- trigonal HfTe2 (hafnium ditelluride) (P-3m1): optB88-vdW volume 31.7 Å3/atom